{"formula": "MnGe₂Te₄", "sg": "#166", "xc": "r²SCAN+rVV10", "magnetization M [μB/atom]": 0.0}
{"formula": "CsFeI₃", "sg": "#15", "xc": "r²SCAN+U+rVV10", "magnetization M [μB/atom]": 0.0}